{"formula": "chlorine transfer from adsorbed bis(cyclopentadienyl)scandium chloride to adsorbed Al(CH3)2Cl giving surface-bound ScCp2 and Al(CH3)2Cl2 on Al3Sc(111) terminated by aluminum and scandium", "xc": "r2SCAN+rVV10//rev-vdW-DF2", "remark": "the same calculation in rev-vdW-DF2 missed its lab check; the path may rise further; only an estimate, as no saddle converged; further bonds break past the saddle", "activation energy Ea (reference: reactants adsorbed separately) [eV]": 0.43}
{"formula": "gas-phase reaction GaCl2(NHMe) → GaHCl2 + HN=CH2", "xc": "r2SCAN-D4//PBE0-D3(BJ)", "remark": "not checked against measurements", "Δ‡H at 298 K (one step) [kJ/mol]": 169.5}
{"formula": "gaseous Ir(C5Me5)", "case": "name: (pentamethylcyclopentadienyl)iridium", "xc": "ωB97M-V without VV10//ωB97X-D3(BJ)", "remark": "not checked against measurements; a ground state's spin is unsure", "mean static electronic polarizability ⟨α⟩ [Å³]": 26.4}
{"formula": "isolated Y⁰–Hf⁰ atom pair", "case": "lowest electronic state found, unrestricted calculation", "xc": "scalar-relativistic r2SCAN", "expectation value of the total spin-squared operator S² at r = 0.8 Å": 0.75, "expectation value of the total spin-squared operator S² at r = 0.9 Å": 3.76, "expectation value of the total spin-squared operator S² at r = 1 Å": 0.76, "expectation value of the total spin-squared operator S² at r = 1.1 Å": 0.76, "expectation value of the total spin-squared operator S² at r = 1.2 Å": 3.76, "expectation value of the total spin-squared operator S² at r = 1.3 Å": 3.76}